First-principles data

Compound & Case & Functional & Remark & Minimum Ru–Al bond length [angstrom] & Ru-Al bond length (max) [angstrom] & Ru-Ru bond length (min) [angstrom] & Maximum Ru–Ru bond length [angstrom] & Interatomic distance of the Ru-In bond (substrate to adsorbate) [angstrom] \\
\hline
clean RuAl(110) & surface Ru atom (bonded to 6 Al and 4 Ru, and to In of the adsorbate; level with the adsorbate-free surface's top heavy atom; one of 2 alike) beside reacted InMe3 (split into CH3In (on Al and Ru) and 2 × CH3 (on Al and Ru)), θ = 1.00 nm⁻² & r2SCAN+rVV10 & other products may be lower & 2.53 & 2.63 & 2.86 & 3.22 & 2.69 \\